crystal; space group; theory; result
CsBe5Hf6AsTe6; P-62m, #189; r²SCAN+rVV10; bulk modulus 33 GPa
FeTaSb7(BF4)7F36(120) surface; Pm, #6; r²SCAN+rVV10; surface energy 0.14 J/m²